Within r2SCAN+rVV10, the reaction SbH3(g) → SbH2* + H* (dissociative adsorption) at the two atoms of one dimer (bare As and bare As) on clean GaAs(001) with the c(4×4)β reconstruction (for the centre dimer of a block in a cell of 1.28 nm²) (remark: other bonds change too) is found to have a length of the newly formed Sb-As bond in the product of 2.76 Å and a length of the newly formed H-As bond in the product of 1.51 Å.